First-principles data

Crystal; Space group; System; Theory; Remark; Result
gas-phase reaction SiCl3OH → SiCl2OH + Cl; -; -; r2SCAN+rVV10//PBE0-D3(BJ); not checked against measurements; ΔH_r(T = 298 K) 456.4 kJ/mol
third transition state in the aqueous cleavage of the Si-N bond of Si(NH2)2-NH in the ring Si(NH2)2NH(SiH2NH)2 (a cluster model of silicon nitride) by F⁻; -; "3 further explicit waters, etchant at 1 mol/L, associative path; at this point: Si-N breaks"; ωB97M-V/SMD//B3LYP-D4; -; "Wiberg bond index of the Si–N bond to the leaving group 0.29; partial charge on the central Si from IAO population analysis 1.77 e; partial charge on the leaving nitrogen from intrinsic atomic orbital analysis -0.98 e"
fluorinated anatase TiO₂ (101) slab with 10.3 F atoms per square nanometre; -; ligand transfer F* + SiCl2(CH3)2 → Cl* + SiFCl(CH3)2, which hands Cl to a top Ti atom (originally bonded to 4 O and 2 F), surface unit cell of 1.16 nm²; RPBE//r2SCAN+rVV10; not checked against measurements; "reactant adsorption energy before reaction (negative means binding) 0.24 eV; reaction energy at infinite separation of both reactants and products -0.10 eV; reaction energy from the separated reactants to the adsorbed products, before desorption 1.41 eV"
[Zn(C₃H₄N₂)(OH)(H₂O)₃]+ (solvent: water); -; "trigonal bipyramidal, singlet, ligand bound by 1 ring N, protonated at ring N; ligand, in any protonation state: imidazole"; B3LYP-D4/C-PCM with no outer waters; -; harmonic frequency of the highest-energy normal mode 3835 cm⁻¹
gaseous ZrClBr2; -; name: dibromochlorozirconium; ωB97M-V//ωB97X-D3(BJ); -; change in cation energy upon geometry optimization from the neutral structure -0.20 eV
amorphous InGaZnO4; -; "In atom (bonded to 5 O; 3.47 Å from the defect) at interstitial H (charge -1; as H on metal; nearest metals Ga at 1.6 Å, Ga at 2.1 Å, Zn at 3.3 Å, In at 3.3 Å and Ga at 3.3 Å)"; r2SCAN; "such values missed their lab check, which had only other elements; a learned potential made the glass; usually not the lowest form at this charge; the sign means little, as η is near 1"; "¹¹⁵In quadrupolar coupling constant C_Q -197 MHz; asymmetry parameter of the nuclear quadrupole interaction 0.95"
β-gallium oxide; -; migration of the S interstitial, path: the lowest for long-range travel along one line, charge +2; HSE06; not checked against measurements; activation barrier for hopping 0.90 eV
α-cristobalite SiO₂(101) with single silanols (one OH per surface Si) at 4.9 per nm²; -; "reaction O-SiMe3* + AlCl3 → O-AlCl2* + SiMe3Cl (inhibitor's displacement; following O-H* + SiMe3(NMe2) → O-SiMe3* + HNMe2; the grafted Si is bonded to one O of the surface), surface cell area 1.63 nm²"; transition-state theory on HSE06-D3(BJ)//r2SCAN+rVV10; "not checked against measurements; a higher saddle may lie on the way; other bonds change too"; "lg(k/s⁻¹), adsorbed state → TS, at 100 °C -6.6; lg(k/s⁻¹), adsorbed state → TS, at 200 °C -2.6; lg(k/s⁻¹), adsorbed state → TS, at 300 °C -0.1; lg(k/s⁻¹), adsorbed state → TS, at 400 °C 1.7"
zinc-blende aluminum phosphide; F-43m; substitutional Y impurity at the Al site, neutral, defect concentration 1 × 10²⁰ cm⁻³; r2SCAN + T-matrix and Boltzmann transport; this method missed its lab check; "mean phonon-defect scattering rate at 1 THz (force-constant perturbation only) 0.39 ns⁻¹; mean phonon-defect scattering rate at 1.5 THz (force-constant perturbation only) 2.6 ns⁻¹; mean phonon-defect scattering rate at 2 THz (force-constant perturbation only) 16 ns⁻¹; mean phonon-defect scattering rate at 3 THz (force-constant perturbation only) 230 ns⁻¹; mean phonon-defect scattering rate at 4 THz (force-constant perturbation only) 110 ns⁻¹; mean phonon-defect scattering rate at 6 THz (force-constant perturbation only) 50 ns⁻¹"
pre-reaction complex of the gas-phase insertion MoO₂F₂ + SiCl₂ → MoO₂(SiCl₂F)F; -; spin-zero state; r2SCAN-D4//ωB97X-D3(BJ); not checked against measurements; H_rel (298 K, separated reactants as zero) -62.5 kJ/mol
Zr substituting for Nb at a (11-20)-oriented 180° domain wall in R3c LiNbO₃; -; on the Y wall with the defect in charge state -1 at (0, 0, 0) of the paraelectric parent's rhombohedral cell, one defect every 82 Å² of wall; r2SCAN+rVV10; "not checked against measurements; uncorrected for its images' field, which can attract the wall"; "migration barrier for the domain-wall step through the defect, easier direction 0.123 eV; harder-direction activation barrier for a domain-wall step across the defect 0.123 eV; overall energy barrier for the domain wall to pass the defect, easier direction 0.286 eV; overall activation energy for the domain wall to cross the defect, harder direction 0.286 eV"
gas-phase dissociative ionization e⁻ + AlH(iBu) → Al(iBu)⁺ + H + 2 e⁻; -; -; ωB97M-V//ωB97X-D3(BJ); not checked against measurements; minimum energy thermochemically required for the reaction at 0 K 9.06 eV
wurtzite gallium nitride; P6₃mc; substitutional Fe impurity at the Ga site, charge -1, spin 2, about Cs symmetry, nucleus: Ga with 4 N at 1.91 to 1.96 Å, 3.17 Å from the atom with the most spin, mean of 2 alike; PBEsol on HSE06 geometries; "not a gapped ground state in this method; the isotropic part lacks core polarization"; "gallium-69 contact hyperfine constant 10.5 MHz; dipolar hyperfine coupling T(⁶⁹Ga) (A∥ = A_iso + 2T) 0.67 MHz"
first intermediate in the aqueous cleavage of the Si-N bond of Si(NH2)3-NHSi(OH)3 (a cluster model of silicon nitride) by water; -; "3 further explicit waters, in pure water, associative path; at this point: adduct"; ωB97M-V/SMD//B3LYP-D4; -; "Wiberg bond index of the Si–N bond to the leaving group 0.73; partial charge on the central Si from IAO population analysis 1.73 e; partial charge on the leaving nitrogen from intrinsic atomic orbital analysis -1.21 e; Wiberg bond index (WBI) for the new Si-O bond 0.57"
vacancy-compensated Nd-doped HfO₂ in the antipolar Pbca structure, 18.8% Nd on cation sites, 4.69% V_O on O sites; -; fully relaxed Hf₂₆Nd₆O₆₁ supercell, one special quasi-random structure; r2SCAN; "not checked against measurements; the polar phase is strongly distorted; the antipolar phase is strongly distorted"; ΔE vs. Pca2_1 2.1 meV per formula unit
wz-GaN with a cation-site Gd concentration of 16.7%; -; (0001) growth plane, +1% biaxial strain, disorder represented by a single quasi-random Ga₄₀Gd₈N₄₈ supercell; r2SCAN; not checked against measurements; k_t² 5.3 %